A tin–copper defect pair (Sn(Si)–Cu(i)) in diamond cubic silicon (charge 0, spin 1/2, about C2v symmetry, nucleus: Cu with 9 Si at 2.44 to 2.79 Å and 1 Sn at 2.77 Å, part of the defect and with the most spin) was studied in HSE06 (remark: transition-metal guests' couplings missed their lab check; probably depends on the cell's size), where its smallest-magnitude principal value of the ⁶³Cu hyperfine tensor equals 1355 MHz, its principal value of A(⁶³Cu) with the second-largest magnitude equals 1356 MHz, its largest-magnitude principal value of the ⁶³Cu hyperfine tensor equals 1356 MHz and its core-electron part A_1c of the ⁶³Cu contact hyperfine coupling equals 9.04 MHz.